monoclinic HfO2 (P21/c), interstitial Hf, charge -1, spin 1/2, about C1 symmetry, nucleus: Hf with 6 O at 2.11 to 2.50 Å and 3 Hf at 2.61 to 2.84 Å, part of the defect and with the most spin by HSE06 (remark: hardly checked against measurements for such a metal; the orbital term is left out, and may be large; the isotropic part lacks core polarization) -> principal component of A(¹⁷⁷Hf) with the smallest absolute value 107 MHz, principal component of A(¹⁷⁷Hf) with the second-largest magnitude 114 MHz, principal component of A(¹⁷⁷Hf) with the largest absolute value 198 MHz
Al(CH₃)₃ adsorbed on the Al-terminated Al₃Ti(110) surface by r2SCAN+rVV10//rev-vdW-DF2 (remark: the same calculation in rev-vdW-DF2 missed its lab check on binding energies; some starts fell apart, so it may be short-lived) -> harmonic Gibbs free energy of adsorption at 10 Pa and 200 °C 0.27 eV, harmonic Gibbs free energy of adsorption at 10 Pa and 300 °C 0.55 eV, harmonic Gibbs free energy of adsorption at 10 Pa and 400 °C 0.83 eV
vacuum-separated Hf₀.₅Zr₀.₅O₂ (110) slab containing 3 cation planes and constructed from the tetragonal structure (space group P42/nmc), Miller indices referred to a 3.6 × 3.6 × 5.2 Å cell, alternating Hf and Zr planes, clean surface by one-shot HSE06 on r2SCAN+rVV10 orbitals and geometries (remark: not checked against measurements; the film left that phase as it relaxed, and what it became depends on the search; the k-mesh can miss a band edge) -> VBM depth below the mean vacuum level of the two faces 8.32 eV, EA (average of both surfaces) 2.71 eV, calculated E_g (counting any surface states) 5.61 eV
Ru(0001) clean surface, reaction WCl4* → WCl3* + Cl* (further dissociation; following WCl5 → WCl4* + Cl*; the grafted W is bonded to four Ru of the surface), 1.01 nm² surface cell by rev-vdW-DF2//r2SCAN+rVV10 (remark: not checked against measurements; its electronic state is in doubt) -> Δ_rE -0.18 eV, reaction energy for forming the product at the most favorable site found -0.52 eV
amorphous In-Ga-Zn oxide (In:Ga:Zn = 2:1:2), O vacancy (charge +1; the missing O was bonded to 1 In and 3 Zn; nearest metals Zn at 1.6 Å, Zn at 1.9 Å, In at 2.5 Å, Zn at 3.2 Å and Zn at 3.5 Å) by r²SCAN (remark: not checked against measurements; a learned potential made the glass; this form is never the stable one in HSE06) -> overall ESR hyperfine broadening from In, Ga and H nuclei (standard deviation σ) 25.3 mT, rms EPR linewidth ΔB_rms (whole pattern, In, Ga and H hyperfine structure, top-contributing nucleus left out) 17.2 mT, spin participation number divided by the number of atoms in the cell (N ≈ 160) 0.066
InGaZnO₄ (P2/m, #10), W atom occupying an In lattice site (W_In), cation-ordered structure, In site coordinated by 6 O, average distance 2.19 Å, total magnetic moment 1 μB for q = +2 and 2 μB for q = +1 by HISS + one-dimensional multiphonon theory with HSE06 coupling (remark: other routes probably dominate; such values missed their lab check badly, and real capture can be far faster) -> direct multiphonon-emission cross section for conduction-band electron capture at 300 K, q = +2 2.2e-14 cm²
a stack of amorphous Al2O3 between TiN(001) electrodes, interface 1 by r²SCAN (remark: one small model of the interface; the same calculation in HSE06 failed its lab check) -> n-type Schottky barrier height (metal Fermi level to oxide CBM) 0.31 eV
decomposition of surface-bound SiH₃N(CH₃)₂ to surface-bound N(CH₃)₂ and SiH₃ on silicon-terminated C54-TiSi₂(111) by RPBE//rev-vdW-DF2 (remark: not checked against measurements) -> energy of reaction with all species adsorbed separately 0.02 eV